β-Si3N4 (P63/m), C on Si's site next to C on Si's site, in its lowest form at each charge
functional: hybrid DFT (HSE06)
remark: the supercell may bias an open shell's anisotropy; not checked against measurements
shift of the defect formation energy on -1.5% hydrostatic volume change, q = +1, Fermi level pinned at the valence band maximum: -378 meV
shift of the defect formation energy on +1.5% hydrostatic volume change, q = +1, Fermi level pinned at the valence band maximum: 358 meV
formation energy at -2% (001) biaxial strain relative to the unstrained crystal, charge state +1, Fermi level at the valence band maximum: -455 meV
formation energy at +2% (001) biaxial strain relative to the unstrained crystal, charge state +1, Fermi level at the valence band maximum: 305 meV
E<sub>form</sub>(ε = -1%) − E<sub>form</sub>(ε = 0), uniaxial σ ∥ [100], q = +1, E<sub>F</sub> = E<sub>V</sub>, lowest-energy orientation: -165 meV
E<sub>form</sub>(ε = +1%) − E<sub>form</sub>(ε = 0), uniaxial σ ∥ [100], q = +1, E<sub>F</sub> = E<sub>V</sub>, lowest-energy orientation: -56 meV